Simulation summary

Q: What does DFT (r2SCAN) give for NiAl₈Ge in P4/mmm?
A: The modulus of rigidity is 35 GPa and the Young's modulus of elasticity is 95 GPa.

Task: estimate the DFT (PBEsol) result for the (100) surface of TiSnF6 in C2.
Answer: ionization energy 7.46 eV